Relaxed structures from a DFT study of Ga on Si's site near the interface of amorphous SiO2 on amorphous InGaZnO4 (model 2)

They can include metastable forms and reference structures, such as a clean host or a free molecule. Learned potentials proposed many of the starting structures, and made any amorphous part.

A periodic cell (Ga41In40O300Si69Zn40, charge -1), relaxed in HSE06:
490
Lattice="11 11 0 -11 11 0 0 0 26.7144" pbc="T T T"
In -2.665 5.666 0.031
In -2.648 16.699 0.045
O -7.449 9.072 0.124
In -0.001 9.058 0.087
O 3.534 9.085 0.137
O 6.953 12.38 0.13
In 0.016 20.045 0.069
Zn 9.012 12.137 0.209
Zn -1.987 12.166 0.221
O -4.043 12.415 0.153
O -3.767 3.875 0.508
O -3.78 14.911 0.54
Zn -0.298 3.508 0.626
Zn -0.284 14.517 0.614
O -4.272 6.861 0.715
O 6.72 6.87 0.732
O -4.162 9.437 0.896
O 6.842 9.441 0.914
Zn -5.112 11.088 0.93
O -1.252 10.574 0.992
O 9.768 10.553 0.985
Zn 5.887 11.095 0.986
Ga -8.445 10.55 1.1
Ga 2.546 10.546 1.13
Zn 2.679 7.599 1.249
Zn 2.703 18.586 1.223
O -1.208 18.855 1.319
O -1.205 7.894 1.371
O -1.511 2.39 1.742
O 3.986 6.295 1.727
Zn 2.342 13.576 1.73
O 3.998 17.264 1.676
Zn 2.33 2.595 1.751
O 1.468 9.194 1.832
O 4.233 11.032 1.83
O -6.761 11.054 1.783
O -1.495 13.415 1.754
O 1.477 20.193 1.793
O 0.969 4.083 2.033
O -1.948 5.34 2.043
O 0.993 15.086 2.015
O -1.938 16.337 2.043
O -9.359 11.872 2.153
O 1.636 11.873 2.173
Zn -0.276 6.549 2.334
In 8.541 9.23 2.267
In -2.482 9.268 2.282
Zn -0.247 17.545 2.301
Zn -0.436 0.762 2.433
Zn -0.44 11.764 2.445
In -3.097 3.434 2.593
In -5.248 6.668 2.576
In 5.754 6.68 2.603
In -3.095 14.449 2.6
O 3.554 14.363 2.922
O 1.535 17.851 2.917
O 1.505 6.854 2.951
O -7.489 14.38 2.983
In 2.874 5.303 3.224
In 2.883 16.273 3.173
O -3.522 7.664 3.427
O 7.489 7.662 3.447
O 6.607 13.022 3.381
O -4.392 13.061 3.407
Ga -6.421 10.306 3.466
Ga 4.545 10.293 3.52
O 8.928 10.823 3.531
O -4.23 5.082 3.625
O -2.069 10.856 3.551
O -4.23 16.101 3.648
Ga 1.669 19.614 3.618
Ga 1.628 8.611 3.663
O -7.43 8.79 3.681
O -4.623 10.24 3.747
Ga -2.506 5.999 3.795
O 3.523 8.787 3.752
O 6.344 10.21 3.793
In 0.079 14.638 3.81
Ga -2.483 16.999 3.789
In 0.094 3.647 3.852
Zn -6.192 13.442 4.03
Zn 4.807 13.419 4.014
O 0.155 1.664 4.219
O 0.142 12.67 4.222
Zn -9.087 11.843 4.27
Zn 1.897 11.858 4.322
O -0.893 17.742 4.332
O -1.847 4.064 4.37
O 4.459 6.299 4.434
O -0.923 6.706 4.402
Ga 7.363 11.675 4.423
O -1.84 15.091 4.377
O 4.469 17.292 4.378
O -7.134 11.655 4.5
Ga -3.64 11.715 4.454
O 3.851 11.656 4.549
O 0.911 10.036 4.641
O 0.926 21.03 4.593
O 1.565 15.661 5.033
O 1.556 4.681 5.083
Zn -4.084 8.722 5.083
Zn 6.892 8.7 5.131
Zn 10.083 11.114 5.141
Zn -0.924 11.143 5.166
Ga -5.245 16.183 5.343
Ga 5.737 16.171 5.317
Ga -7.239 7.749 5.423
Ga 3.71 7.745 5.48
O 4.553 14.695 5.545
O 1.841 18.829 5.488
O 1.781 7.807 5.554
O 8.616 12.354 5.64
O -6.429 14.7 5.598
O -2.37 12.405 5.671
O -5.941 9.05 5.94
O 5.025 9.036 5.989
In 0.294 17.38 5.995
Ga 2.776 3.658 6.14
In 0.241 6.386 6.114
O -4.299 6.742 6.071
O 6.647 6.779 6.134
O -2.681 9.608 6.099
O 8.318 9.592 6.111
Ga 2.774 14.655 6.129
O -4.822 11.998 6.237
O 6.165 11.983 6.281
O -8.65 12.85 6.261
O 2.268 12.877 6.267
In -1.991 3.254 6.386
O -3.969 4.232 6.401
In -1.984 14.307 6.432
O -3.947 15.277 6.424
Ga 1.104 20.504 6.442
Ga 1.081 9.546 6.493
In -6.675 11.093 6.512
In 4.325 11.065 6.557
O -10.988 10.998 6.899
O -0.009 11.05 6.936
O 3.95 6.703 7.049
O -1.454 16.384 6.997
O 4.076 17.686 6.971
O -1.451 5.319 7.077
O -8.291 9.901 7.241
Ga -3.258 5.8 7.3
O 2.693 9.899 7.289
Zn -3.136 11.433 7.312
Zn 7.86 11.4 7.296
Zn -4.839 13.736 7.277
Zn 6.17 13.703 7.307
Ga -3.235 16.885 7.327
Ga 0.883 1.521 7.392
O -0.133 3.041 7.357
Zn -5.362 7.78 7.445
O -0.145 8.372 7.439
O -0.129 19.351 7.403
Zn 5.55 7.758 7.514
Ga 0.837 12.589 7.454
O -0.173 14.128 7.514
Ga -1.973 8.864 7.585
Ga -1.944 19.86 7.591
O 2.784 4.146 7.896
O 2.905 15.126 7.884
O 1.234 17.161 7.877
O 8.062 13.291 8.133
O 1.028 6.122 8.164
O -2.983 13.302 8.166
O -2.805 7.403 8.319
Ga 3.056 16.977 8.291
Ga 2.93 5.984 8.371
O -2.782 18.45 8.397
Zn -0.081 4.539 8.597
O -6.584 11.626 8.579
O 4.368 11.643 8.618
Zn -0.057 15.777 8.574
O -2.669 10.126 8.79
O 8.362 10.142 8.797
Zn -7.692 13.532 8.871
Zn 3.304 13.521 8.905
O -3.824 5.266 9.041
O -5.58 8.746 9.016
O -5.624 14.108 8.999
O 5.428 14.064 9.044
O -3.88 16.346 9.03
O 5.412 8.764 9.067
In -7.447 9.688 9.137
O -9.361 12.453 9.067
O 1.604 12.511 9.122
Ga 0.631 18.685 9.137
Ga 0.622 7.849 9.227
In 3.541 9.715 9.204
O 2.528 7.76 9.547
O 2.541 18.724 9.517
O -0.514 17.355 9.743
Ga -2.392 2.677 9.826
O 4.108 5.762 9.827
Ga -2.325 6.189 9.807
O 4.191 16.791 9.785
Ga -2.486 13.649 9.891
Ga -5.375 15.694 9.904
Ga 5.653 15.665 9.921
Ga -2.357 17.095 9.916
O 0.433 9.589 10.044
O -1.519 4.386 10.121
Zn -1.252 10.568 10.077
Zn 9.773 10.556 10.09
O -1.026 1.486 10.15
O -0.725 7.097 10.213
O -1.1 12.486 10.198
O 0.264 20.287 10.15
In -4.033 8.957 10.319
In 7.04 8.969 10.294
In -5.731 12.37 10.388
In 5.269 12.375 10.433
Ga 0.7 1.965 10.538
O -1.894 15.292 10.514
Ga 0.603 13.033 10.552
O -7.33 13.623 10.843
O 1.034 3.763 10.911
O 3.685 13.676 10.87
O -7.649 10.523 10.996
O 0.95 14.811 10.952
O 3.438 10.548 11.092
O -3.759 13.044 11.127
O 7.375 13.159 11.129
Ga 3.648 18.059 11.119
O -3.169 7.128 11.166
Ga 3.636 7.069 11.154
O -3.051 18.203 11.208
O -5.043 10.603 11.292
O 6.073 10.656 11.256
O -2.398 9.739 11.548
O 8.666 9.786 11.596
Ga 2.738 3.886 11.694
In -9.525 10.014 11.697
In 1.504 10.143 11.73
Ga 2.661 14.881 11.706
O -5.064 15.781 11.723
O 5.937 15.758 11.742
Zn -0.448 4.65 11.911
O -5.75 7.865 11.857
O 5.224 7.861 11.875
Zn -0.576 15.703 11.959
O 0.897 1.036 12.098
O 0.879 12.135 12.131
In -1.401 7.955 12.229
O 2.96 16.659 12.232
O 2.956 5.656 12.265
O 2.609 8.237 12.279
O 2.664 19.233 12.259
In -3.555 11.327 12.53
In 7.534 11.391 12.502
Zn -4.065 14.4 12.645
In -1.534 19.119 12.635
In -6.68 9.658 12.7
Zn 6.938 14.403 12.674
O -0.315 17.459 12.662
O -0.294 6.304 12.809
In -4.361 6.431 12.765
In 4.288 9.593 12.802
In -4.379 17.441 12.802
Zn 1.416 6.967 13.143
Zn 1.384 18.067 13.149
O 0.17 9.139 13.198
O 0.324 20.088 13.333
O 2.629 3.381 13.457
O -4.901 12.906 13.509
O 6.159 12.869 13.502
O 2.557 14.431 13.49
O -0.659 3.434 13.606
O -2.928 4.708 13.593
O -0.698 14.532 13.726
O -3.008 15.694 13.658
O -2.887 7.568 13.821
O 2.346 10.44 13.812
O -8.525 10.47 13.768
In 0.962 2.086 13.883
O 8.902 11.598 13.923
O -2.18 11.689 13.916
In 0.88 13.147 13.916
O -3.066 18.586 13.889
O -5.389 10.509 14.086
O 5.557 10.508 14.113
In 3.43 5.061 14.318
In 3.411 16.115 14.27
O -5.76 6.221 14.409
Si 0.997 9.843 14.432
O 5.176 6.255 14.454
Si -9.832 9.903 14.493
Si -1.816 4.048 14.594
Si -5.441 12.002 14.735
Si 5.582 11.995 14.746
Si -1.886 15.127 14.697
O 0.07 11.078 14.98
O -10.788 11.153 14.957
O 2.019 6.403 15.065
O 2.124 17.555 15.064
Si 9.572 10.883 15.173
Si -1.563 10.955 15.177
O -6.907 12.463 15.242
O 4.133 12.533 15.229
O -1.66 20.325 15.331
O -2.637 2.942 15.447
Si -2.864 8.066 15.357
O -2.04 9.436 15.356
O 3.775 8.241 15.508
O -6.984 8.23 15.637
O 1.184 8.811 15.65
O -2.644 14.022 15.617
O 1.634 2.513 15.734
Si -5.722 7.224 15.713
Si 5.101 7.312 15.737
Ga 8.043 8.093 15.652
O -1.131 4.964 15.768
O -4.425 8.14 15.804
O 1.612 13.429 15.758
O -1.232 16.156 15.791
O 1.466 19.991 15.784
Si 2.313 7.717 15.985
O 6.283 8.298 15.995
O -4.458 12.126 16.021
O 6.579 12.115 16.029
Si -7.852 13.39 16.148
Si 3.142 13.408 16.131
O 3.844 14.986 16.149
Si 2.5 18.796 16.059
O 3.91 3.925 16.188
O -2.194 7.155 16.488
O 9.154 11.657 16.529
Si 7.99 12.767 16.482
O -1.901 11.705 16.559
Si -3.089 12.795 16.557
O -5.911 6.199 16.95
O 4.734 6.287 16.953
O -2.504 18.064 17.04
Si -1.612 5.785 17.079
Si -1.595 16.793 17.256
Si 4.71 4.752 17.402
Si 4.653 15.718 17.41
O 2.313 7.528 17.572
O -4.812 15.201 17.578
O 2.529 18.518 17.635
O -7.846 12.89 17.668
O 3.185 12.949 17.667
O 5.926 14.857 17.805
O -2.742 4.989 17.914
O 7.951 13.345 17.991
O -3.265 13.245 18.096
O -0.472 6.174 18.16
O -2.322 15.695 18.202
O -0.304 17.219 18.162
O 0.749 0.765 18.414
O 0.77 11.778 18.416
Si -3.607 3.762 18.49
Si -3.569 14.763 18.533
O 3.671 15.806 18.66
O 3.906 4.575 18.771
Si 2.055 12.748 18.792
Si -8.987 12.755 18.788
Si 2.51 7.867 19.131
O 1.393 3.176 19.242
Si 2.612 18.92 19.198
O -1.111 9.774 19.258
O 1.455 14.158 19.293
O -1.121 20.757 19.26
O 2.951 9.39 19.424
O -7.968 9.457 19.448
Si -0.125 11.049 19.565
Si 10.866 11.026 19.565
Si -0.178 6.521 19.72
Si -0.073 17.552 19.73
O 3.649 6.96 19.791
O 1.124 7.46 19.836
O 2.936 12.017 19.942
O 1.2 18.534 19.852
O -8.119 12.082 19.982
O 3.712 18.042 19.972
O -3.663 3.798 20.098
O -3.911 14.83 20.096
Si 3.837 16.453 20.141
Si 3.817 5.413 20.16
O -1.054 1.114 20.357
O -1.327 7.428 20.433
O -1.056 12.131 20.352
O 0.053 5.101 20.485
Si 2.573 10.548 20.498
Si -8.425 10.594 20.517
O 0.181 16.144 20.517
O -1.252 18.415 20.455
Si 1.223 3.983 20.634
Si -1.699 8.995 20.598
O -10.019 10.476 20.617
O 0.977 10.504 20.632
Si -1.68 19.966 20.603
Si 1.309 14.991 20.671
O 5.292 16.247 20.731
O 2.588 4.781 20.982
O 5.162 5.362 21
O 7.731 9.022 20.971
O -3.287 9.072 20.96
O 2.7 15.749 21.035
Si 6.513 15.419 21.346
Si -4.585 15.457 21.415
O 0.986 2.866 21.778
O -1.161 9.979 21.831
O 9.845 9.963 21.834
Si -1.576 11.592 21.796
Si 9.418 11.57 21.795
O 1.04 13.874 21.809
O 3.23 10.395 21.936
O -3.193 11.547 21.92
O 7.799 11.513 21.903
O -7.781 10.466 21.962
O -3.591 5.434 22.19
Si -3.725 10.022 22.231
Si 7.281 9.985 22.225
O 5.878 14.245 22.247
O -3.581 16.405 22.21
O -5.315 9.901 22.317
O 5.691 9.854 22.319
O -5.162 14.235 22.289
O -0.944 1.508 22.939
O -0.925 12.523 22.934
Si -6.585 10.6 23.01
Si 4.422 10.578 22.986
Si 0.471 2.268 23.178
Si 0.494 13.268 23.191
O 4.852 12.093 23.315
O -1.347 4.993 23.393
O -2.18 7.389 23.352
O -6.153 12.096 23.411
O -1.338 15.976 23.398
O -2.176 18.373 23.362
Si -2.72 5.859 23.479
Si -2.711 16.841 23.492
Si -5.721 13.62 23.643
Si 5.301 13.606 23.591
O -3.128 9.714 23.715
O 7.876 9.703 23.714
O -9.607 12.229 24.029
O 1.397 12.21 24.039
O 0.486 3.486 24.222
O 3.956 14.342 24.17
O -7.066 14.365 24.204
O 0.5 14.478 24.244
O 0.956 6.009 24.307
O -7.088 9.879 24.348
O 0.969 17 24.29
Si -2.107 8.637 24.381
O 3.92 9.906 24.355
Si -2.111 19.625 24.386
Si -0.207 4.897 24.503
Si -0.195 15.894 24.505
O 6.449 13.756 24.735
O 3.229 7.36 24.817
O -4.566 13.796 24.774
O 3.255 18.332 24.807
O -3.462 5.592 24.856
O -0.677 9.14 24.855
O -3.446 16.583 24.875
O -0.679 20.124 24.852
Si 2.07 6.392 25.413
Si -6.969 8.647 25.367
Si 4.016 8.67 25.377
Si 2.087 17.371 25.396
O -5.387 8.317 25.456
O 5.595 8.325 25.476
Si 1.207 1.289 25.654
Si 3.454 3.536 25.733
Si 1.209 12.275 25.663
Si 3.47 14.51 25.7
O -2.81 8.126 25.78
O -2.828 19.127 25.783
O 2.776 4.983 25.936
O 2.787 15.954 25.905
O -0.781 4.902 26.037
O -0.768 15.915 26.039
O -0.217 1.838 26.179
O -0.21 12.84 26.188
O 2.379 13.371 26.248
O 2.36 2.394 26.26
O -9.447 10.835 26.259
O 1.537 10.825 26.284
Si 6.354 13.836 26.354
Si -4.658 13.871 26.391
Si -4.225 8.213 26.54
O 1.321 7.168 26.61
Si 6.763 8.221 26.554
O 4.761 14.143 26.647
O 1.34 18.15 26.592
O -6.257 14.167 26.684
